First-principles data

Crystal, Symmetry, Case, Method, Remark, Result
monoclinic hafnia, -, "Ca_Hf–Ta_Hf complex, charge 0, spin 1/2, about C1 symmetry, nucleus: Hf with 7 O at 2.03 to 2.23 Å, 3.2 Å from the atom with the most spin", DD-PBE0 on HSE06 geometries, this charge is never the stable one; the isotropic part lacks core polarization, isotropic component of the ¹⁷⁷Hf hyperfine tensor -5.99 MHz; ¹⁷⁷Hf anisotropic hyperfine parameter b (A∥ = a + 2b) -0.24 MHz
initially bare anatase TiO2(001) after replacing 0.8 O per nm² with S, -, surface unit cell of 1.28 nm², r2SCAN+rVV10, the starting surface has a lower form, "valence band edge of the top half of the slab, referenced to the vacuum level -6.01 eV; conduction band minimum of the slab's upper half relative to vacuum -4.79 eV"
cleavage of the Ge–O bond by aqueous OH⁻ in the Ge(OH)-OGeOH cluster model of GeO, -, "3 additional explicit water molecules, 1 M etchant, associative mechanism", ωB97M-V/SMD//B3LYP-D4, this method missed its lab check, "free energy of activation ΔG_act (25 °C, max. rise from reactants or any prior minimum) 72.9 kJ mol⁻¹; log10 of the Eyring rate constant per bond (s⁻¹) at 25 °C and 1 M etchant 0.0; base-10 logarithm of the second-order rate constant per bond in L/(mol·s) from the Eyring equation at 25 °C and infinite dilution 8.8"
monoclinic gallium(III) oxide, -, "Ti_Ga–v_Ga complex, q = +1, S = 1/2, 4-fold and 4-fold coordinated Ga sites with mean O–Ga distances of 1.84 and 1.84 Å, approximate C2 symmetry", PBEsol on HSE06 geometries, the ground state is unsure; may be spin-contaminated, net spin magnetization summed over all Ga sites -0.02 electrons; net spin magnetization summed over all O sites 1.00 electrons; net spin magnetization summed over all Ti sites 0.02 electrons
bare Co(0001), -, "O atom (bonded to 2 O) of intact adsorbed O3, coverage 1.19 per nm²", RPBE ΔSCF on r2SCAN+rVV10 geometries, "not checked against measurements; at best metastable, as a reacted form is lower", "core-level O 1s binding-energy shift (relative to O bonded to 2 O in gaseous O3, after adding the adsorbate-free surface's work function) -9.60 eV"
ZnF2 adsorbed on Pt(111), -, -, detailed balance with unit sticking on rev-vdW-DF2, this method missed its lab check on binding energies, log₁₀ of the desorption rate coefficient in s⁻¹ at 200 °C 3.8; log₁₀ of the desorption rate coefficient in s⁻¹ at 300 °C 5.7; log₁₀ of the desorption rate coefficient in s⁻¹ at 400 °C 7.0
AlN, P63mc, "cleavage through a sheet of Cd on Al sites in the (10-10) plane, wurtzite structure, 1.62 Cd per nm² or 1 per 4 primitive cells of the plane, neutral cell, cut between atomic planes 1.79 Å apart, with Al and N outermost on both sides", r2SCAN, not checked against measurements; may depend on the slab's thickness, "change in relaxed cleavage energy per cadmium atom (energy of segregation from the crystal to the cleaved surface, negative means embrittlement) -2.02 eV; relaxed (W_sep − W_sep,pure)/W_sep,pure -10.8 %; relaxed work of separation W_sep (both surfaces combined) 4.32 J/m^2"
bare hexagonal La2O3(0001), -, "ordered monolayer of C6H6O (R-OH → RO* + H*, R = phenyl, H* on a surface anion)", r2SCAN+rVV10 on rev-vdW-DF2 geometries, "this kind of calculation missed its lab check; at one density or more, includes a rearrangement of the surface", "grafting density giving the lowest per-molecule energy (of 2.99, 3.74 and 4.99) 3.74 molecules/nm²"
2H-tungsten disulfide, P63/mmc, "N_S–Nb_W complex, 2H phase, at the experimental lattice parameters, q = 0", r2SCAN, -, q_Bader(S) averaged over 2 atoms 4.0 Å from the defect center -0.69 e; Bader partial charge q on one tungsten atom lying 4.1 Å from the defect center 1.38 e
vacancy on the Si site near the interface of the HfO2/SiO2 layers on Si(001), -, "SiO2/Si(001) interface 1 at the upper face of the Si, 1.7 Å deep in Si, site with Si coordination number 4", HSE06, one site in one model; the defect moves or rebonds away from this site, net spin moment of the cell at charge +2 0.00 μB; shortest Si-Si distance across the vacancy in charge state +2 3.00 Å
the aqueous cleavage of the Ge-N bond of GeF3-NH2 (a cluster model of the oxidised surface of a nitride of Ge) by HF2⁻, -, "3 further explicit waters, etchant at 1 mol/L, associative path", LC-ωPBE-D3(BJ)/SMD//B3LYP-D4, this method missed its lab check, "G_rel of the reactant complex (RC) at 25 °C, with the infinitely separated reactants set to zero 30.7 kJ mol⁻¹; Gibbs free energy of the first intermediate (adduct) relative to the separated reactants at 25 °C -9.9 kJ mol⁻¹; ΔG‡ of TS2 (2 H transfers) measured from the separated reactants at 25 °C -9.5 kJ mol⁻¹; second-intermediate free energy referenced to the free reactants (adduct, 25 °C) -21.1 kJ mol⁻¹; TS3 Gibbs energy vs. free reactants (3 H transfers, 25 °C) -20.8 kJ mol⁻¹; free energy of adduct intermediate IM3 with respect to the isolated reactants at 25 °C -47.5 kJ mol⁻¹"
α-cristobalite SiO2(101) surface with 4.9 single silanols/nm², -, "etch step (*O)SiF3 + HCOOH(g) → *OH + SiF3(OCHO)(g) (HCOOH breaking the last Si-O back bond; once the site has reacted with 2 HF), 1.63 nm² supercell", HSE06-D3(BJ)//r2SCAN+rVV10, -, "calculated HOMO–LUMO gap of the thin slab before the step, including surface states 7.73 eV; slab valence band maximum (VBM) including surface states, relative to vacuum, before reaction -9.20 eV; lowest unoccupied level of the slab relative to the vacuum level before reaction -1.47 eV; calculated E_LUMO − E_HOMO of the reacted thin slab (surface states counted, any gas product removed) 7.49 eV; slab HOMO energy vs. vacuum after reaction, with any gas-phase product removed -8.87 eV; position of the slab's lowest empty electronic level after the step and loss of any gaseous product (vacuum level set to zero) -1.38 eV"
zinc-blende InP, F-43m, "Ga on P's site, charge +3, spin 1/2, about Cs symmetry, nucleus: In with 4 P at 2.54 to 2.59 Å, 5.72 Å from the atom with the most spin, mean of 2 alike", PBEsol on HSE06 geometries, this charge is never the stable one; the isotropic part lacks core polarization, Fermi contact hyperfine parameter a of ¹¹⁵In 61.3 MHz; anisotropic ¹¹⁵In hyperfine interaction constant b (A∥ = a + 2b) 9.36 MHz
boron nitride, F-43m, "Si_B–v_N complex, charge +1, spin 1/2, about Cs symmetry, nucleus: N with 4 B at 1.55 to 1.57 Å, 1.55 Å from the atom with the most spin, mean of 2 alike", HSE06, -, isotropic part of the nitrogen-14 hyperfine tensor 7.21 MHz; ¹⁴N anisotropic hyperfine constant b (A∥ = a + 2b) 1.41 MHz; ¹⁴N quadrupole coupling constant e²qQ/h 0.39 MHz; asymmetry of the EFG tensor 0.86; ∫(ρ↑ − ρ↓) dV over the atom's Voronoi cell 0.021 electrons; site-projected net spin of s character (PAW sphere) 0.002 electrons
Al(CH3)2Cl(a) → Al(CH3)Cl(a) + CH3(a) on Al-terminated Al3Ti(110) with 3.6 adsorbed CH3CH(CH3)O per nm², -, 1.4 nm² surface supercell, harmonic transition-state theory on RPBE//rev-vdW-DF2, "the layer rearranges into a higher form than its reference, and a lower one may exist; no saddle, and the path may rise further; may be too fast, as any rise to the separated fragments isn't counted", "log₁₀ of the reaction probability per gas-surface collision at 300 °C, without blocking by the layer -21.7"
α-Ga2O3 (R-3c) with a 3.12% Ge fraction on the Ga sublattice (1.3×10²¹ cm⁻³), -, "periodic dopants in charge state q = 0, undoped lattice parameters from r2SCAN, w/o SOC", TASK on r2SCAN geometries, not checked against measurements, number of conduction-band electrons per donor 1
Ta substituting for Al at the Σ3 (111)[1-10] symmetric tilt grain boundary in CsCl-type RuAl, -, 1.62 solute atoms per nm², LAK + Landauer transport, the same calculation in r2SCAN missed its lab check on pure metals' clean boundaries; the solute hardly binds there; the solute's site lies off the boundary plane; may not be converged, solute-induced increase in specific grain boundary resistance -0.1 fΩ m²; Sharvin-corrected specific resistance 1.43 fΩ m²; mean electron reflection probability 66.5 %; Landauer conductance per unit area 0.4642 ×10¹⁵ S/m²
the reaction CH3OH* → CH3* + OH* on Rh(211) precovered with 1.7 hfac per nm², -, "1.78 nm² cell, hfac: hexafluoroacetylacetonate", RPBE//rev-vdW-DF2, not checked against measurements; the layer has a lower arrangement that the search missed; the search may have missed a lower arrangement of the layer, "surface reaction energy ΔE, each adsorbate in its own cell -0.56 eV"
silicon, -, "Au_Si–F_i complex, ground-state configuration in each charge state", HSE06, the spin is unsure, "thermodynamic transition level ε(+1/0) relative to the valence band maximum at a hydrostatic volumetric strain of -1.5% 0.406 eV; thermodynamic transition level ε(+1/0) relative to the valence band maximum at a hydrostatic volumetric strain of +1.5% 0.385 eV; defect level E(+1/0) − Ev in the most stable orientation, uniaxially stressed along [110] to -1% strain 0.366 eV; defect level E(+1/0) − Ev in the most stable orientation, uniaxially stressed along [110] to +1% strain 0.361 eV"
cadmium telluride, -, "As_Te–Cl_Te complex, charge state 0, Cs symmetry", RPBE at r2SCAN's lattice, the structure may be metastable in r2SCAN, "average Cl–Cd bond length (3 bonds of the defect Cl, 64-site supercell, single k-point) 2.817 Å"
unterminated 4H-SiC(11-20) surface, -, "surface C atom (bonded to H and 3 Si; level with the adsorbate-free surface's top heavy atom) beside reacted EtSH (split into C2H5S (on Si) and H (on C)), 0.93 nm⁻² coverage", r2SCAN+rVV10, other products may be lower, d_C-H 1.10 Å; smallest bonded C–Si distance 1.82 Å; longest C-Si bond distance 1.90 Å
CoCp2 adsorbed on bare Ta(110), -, "molecular adsorption, coverage 0.81 nm⁻²", rev-vdW-DF2, "the same calculation in r2SCAN+rVV10 missed its lab check; partly dissociated, with a bond stretched by over 18%; at best metastable, as a reacted form is lower in r2SCAN+rVV10", "electronic adsorption energy ΔE_ads, exothermic negative -5.11 eV"
the reaction (CH3)3CNH* → CH3C(CH3)NH* + CH3* on Hf/N-terminated HfN(100), -, -, rev-vdW-DF2, not checked against measurements, "surface reaction energy ΔE, each adsorbate in its own cell 0.05 eV"
wurtzite GaN, P63mc, "Mn on Ga's site next to interstitial Be, charge +2, spin 2, about Cs symmetry, nucleus: Ga with 4 N at 1.94 to 1.98 Å, 3.22 Å from the atom with the most spin", HSE06, the isotropic part lacks core polarization, A_iso(⁶⁹Ga) 17.4 MHz; dipolar hyperfine coupling T(⁶⁹Ga) (A∥ = A_iso + 2T) 0.83 MHz
In2O3 in the amorphous phase, -, "In atom (bonded to 6 O; 2.50 Å from the defect) at interstitial H (charge +1; as a hydroxyl; nearest metals In at 2.4 Å, In at 2.4 Å, In at 2.5 Å, In at 2.7 Å and In at 3.5 Å)", r2SCAN, "such values missed their lab check, which had only other elements; a learned potential made the glass; the structure isn't a minimum in HSE06", ¹¹⁵In quadrupole coupling C_Q (eQV_zz/h) 93 MHz; asymmetry ηQ of the quadrupole coupling tensor 0.23
the reaction AlHBr2* → AlBr2* + H* on Al-terminated D023-ZrAl3(110), -, -, RPBE//rev-vdW-DF2, -, "ETS − EIS, with the adsorbed reactant as initial state 0.30 eV; ETS relative to the gas-phase reactant -1.33 eV"
IGZO, P2/m, "Zn_Ga–v_Ga complex, cation-ordered cell, M = 4 μB at charge +2, M = 3 μB at charge +1", HSE06 + one-dimensional multiphonon theory, "the same atoms are lower as another defect; such values missed their lab check badly, and real capture can be far faster", "hole capture cross-section σp at 300 K via direct multiphonon emission, defect charge q = +1 before capture 8.1e-20 cm²; hole capture cross-section σp at 150 K via direct multiphonon emission, defect charge q = +1 before capture 1.1e-21 cm²; hole capture cross-section σp at 450 K via direct multiphonon emission, defect charge q = +1 before capture 6e-19 cm²; Cp (300 K, direct multiphonon capture, defect charge q = +1 before capture) 6.6e-13 cm³/s; Ea of the hole-capture cross-section σp(T) around 300 K (initial charge state q = +1) 0.14 eV"
clean β-Si3N4(10-10) surface, -, "Cl atom (bonded to Si, and to Si of the surface) of intact adsorbed SiCl4, 0.76 nm⁻² coverage", r2SCAN ΔSCF on r2SCAN+rVV10 geometries, "not checked against measurements; at best metastable, as a reacted form is lower", "Cl 2p3/2 binding energy minus that of Cl bonded to Si in gaseous SiCl4 0.62 eV; Cl 2p3/2 CLS in the initial-state approximation, relative to Cl bonded to Si in isolated SiCl4 molecules 2.15 eV; Cl 2p3/2 core-level shift minus its initial-state part, relative to Cl bonded to Si in gas-phase SiCl4 -1.53 eV"
the reaction SiH3N(CH3)2* → SiH2N(CH3)2* + H* on Si-terminated NbSi2(10-12) precovered with 13.7 Si per nm², -, 1.53 nm² cell, rev-vdW-DF2, "this method missed its lab check on clean surfaces' barriers; the layer has a lower arrangement that the search missed; the barrier may be too high, as the path starts above the reactants' lowest state", ETS relative to the gas-phase reactant -0.06 eV
transition state in the aqueous oxidation of the Si-H bond of SiH(SiH3)2-H (a cluster model of silicon) by H2O2 with HF, -, "3 further explicit waters, etchant at 1 mol/L, its parts already together, one-step oxidation; at this point: Si-O forms, H-O forms, Si-H breaks, O-O breaks and 4 H transfers", ωB97M-V/SMD//B3LYP-D4, -, "Si(central)–H(leaving) Wiberg index 0.70; charge of the central Si in Knizia's intrinsic atomic orbital scheme 0.48 e; charge of the departing H atom in the intrinsic atomic orbital basis -0.12 e; WBI(Si–O, forming) 0.39"
"bare Ge(100), with buckled dimers (p(2×2))", -, "band of the Ge-O stretch of O bonded to Ge and Mo (one mode per cell) at the reacting site before the step MoO2Cl* → MoO2* + Cl* (earlier: MoO2Cl2 dissociates at its bond to Cl), 1.3 nm² cell", PBEsol, -, average bond length for the stretching mode 1.908 Å
interstitial hydrogen near the Si2N2O/Si(001) heterointerface, -, "1.0 Å into the Si from interface 1, bonded to 1 Si at charge +1, bonded to 1 Si at charge -1", TASK, one site in one model; shallow levels aren't counted; includes a wider rearrangement of the stack, stable charge q for EV ≤ EF ≤ EC of Si 1 e